Simulation summary

Compound & System & Method & Remark & Result \\
\hline
W(110) surface covered by half a monolayer of oxygen on triply coordinated sites in a (2×1) pattern & tetrakis(ethylmethylamido)hafnium adsorbed, 1.13 nm² cell, gas at 10 Pa & transition-state theory on r2SCAN+rVV10 & not checked against measurements; crowded by its periodic images & log₁₀ of the equilibrium fractional surface coverage of the undissociated molecule at 250 °C, reactions excluded 0.0 \\
bare Ru(0001) & RuO4 adsorbed on a full inhibitor layer of isopropanol (bound by iPrOH → C3H7O* + ½ H2; 3.8 per nm²), less one molecule per cell,, 1.57 nm² cell, gas at 10 Pa & transition-state theory on optB88-vdW//r2SCAN+rVV10 & not checked against measurements; with estimated vibrations & log₁₀ of the equilibrium fractional surface coverage of the undissociated molecule at 250 °C, reactions excluded 0.0 \\
non-crystalline HfO$_{2}$ with 6.7 surface OH groups per square nanometer & HfI4 adsorbed on a full inhibitor layer of (dimethylamino)trimethylsilane (bound by SiMe3(NMe2) + H* → SiC3H9* + C2H7N; 2.5 per nm²), 1.19 nm² cell, gas at 10 Pa & transition-state theory on optB88-vdW//r2SCAN+rVV10 & not checked against measurements; one patch of a glass that a learned potential made; with estimated vibrations & log₁₀ of the equilibrium fractional surface coverage of the undissociated molecule at 250 °C, reactions excluded -6.0 \\
amorphous WO3 with 4.1 OH per nm² (a model of tungsten's native oxide), carrying the product of O-H* + MoO2Cl2 → O-MoO2Cl* + HCl & H2 adsorbed, 1.46 nm² cell, gas at 10 Pa & transition-state theory on HSE06-D3(BJ)//r2SCAN+rVV10 & not checked against measurements; one patch of a glass that a learned potential made; the precursor's own reaction is doubtful & log₁₀ of the equilibrium fractional surface coverage of the undissociated molecule at 250 °C, reactions excluded -7.0 \\
clean (111) surface of copper & HfCl4 adsorbed on a full inhibitor layer of benzotriazole (bound by benzotriazole → C6H4N3* + ½ H2; 4.7 per nm²), 1.48 nm² cell, gas at 10 Pa & transition-state theory on r2SCAN+rVV10 & not checked against measurements; with estimated vibrations & log₁₀ of the equilibrium fractional surface coverage of the undissociated molecule at 250 °C, reactions excluded -10.2 \\
non-crystalline SiO$_{2}$ with 4.1 surface OH groups per square nanometer & Mo(CO)6 adsorbed on a full inhibitor layer of 2,2,6,6-tetramethyl-3,5-heptanedione (enol) (bound by Hthd + OH* → C11H19O2* + H2O; 1.4 per nm²), less one molecule per cell,, 1.45 nm² cell, gas at 10 Pa & transition-state theory on ωB97M-V//r2SCAN+rVV10 & not checked against measurements; one patch of a glass that a learned potential made; the slab has a lower form; with estimated vibrations & log₁₀ of the equilibrium fractional surface coverage of the undissociated molecule at 250 °C, reactions excluded -4.8 \\
a-Si$_{3}$N$_{4}$ with 4.3 NH$_{2}$/nm² and 4.3 NH/nm² & MoO2Cl2 adsorbed on a full inhibitor layer of pivalic acid (bound by tBuCOOH + NH2* → C5H9O2* + NH3; 3.4 per nm²), 1.16 nm² cell, gas at 10 Pa & transition-state theory on HSE06-D3(BJ)//r2SCAN+rVV10 & not checked against measurements; one patch of a glass that a learned potential made; the slab has a lower form; with estimated vibrations & log₁₀ of the equilibrium fractional surface coverage of the undissociated molecule at 400 °C, reactions excluded -10.4 \\
amorphous MoO3 with 4.1 OH per nm² (a model of molybdenum's native oxide) & Hf(NO3)4 adsorbed, 1.46 nm² cell, gas at 10 Pa & transition-state theory on ωB97M-V//r2SCAN+rVV10 & not checked against measurements; one patch of a glass that a learned potential made & log₁₀ of the equilibrium fractional surface coverage of the undissociated molecule at 250 °C, reactions excluded -6.0 \\
clean TiN(100) surface & tetrakis(dimethylamido)hafnium adsorbed on a full inhibitor layer of butanal (bound by butanal → C4H7O* + ½ H2; 5.6 per nm²), less one molecule per cell,, 1.78 nm² cell, gas at 10 Pa & transition-state theory on r2SCAN+rVV10 & not checked against measurements; with estimated vibrations & log₁₀ of the equilibrium fractional surface coverage of the undissociated molecule at 250 °C, reactions excluded -8.0 \\
non-crystalline Al$_{2}$O$_{3}$ with 7.2 surface OH groups per square nanometer & FC6H4NH2 adsorbed, 1.11 nm² cell, gas at 10 Pa & transition-state theory on optB88-vdW//r2SCAN+rVV10 & not checked against measurements; one patch of a glass that a learned potential made; the slab has a lower form & log₁₀ of the equilibrium fractional surface coverage of the undissociated molecule at 250 °C, reactions excluded -0.8 \\
bare Mo(110) & H2 adsorbed on a full inhibitor layer of 1,3-dimethylimidazol-2-ylidene (bound by IMe → C5H7N2* + ½ H2; 2.6 per nm²), 1.54 nm² cell, gas at 10 Pa & transition-state theory on optB88-vdW//r2SCAN+rVV10 & r2SCAN+rVV10 missed its lab check on layers' densities and losses & log₁₀ of the equilibrium fractional surface coverage of the undissociated molecule at 250 °C, reactions excluded -7.3 \\